DFT results

tetragonal YSc12Al3 (space group P4/mmm) by r2SCAN meta-GGA => ρλ along the worst axis 38.0 ×10⁻¹⁶ Ω m², spin polarization of the current 24 %
Ta5Cu (space group C2/m) by r2SCAN meta-GGA => ρλ along the worst axis 18.2 ×10⁻¹⁶ Ω m²